First-principles data

| compound | symmetry | case | functional | net magnetic moment μ [μ_B/atom] |
|---|---|---|---|---|
| UPt4B | P6/mmm | +0.5% biaxial strain in the (11-20) plane | DFT (LDA) | 0.34 |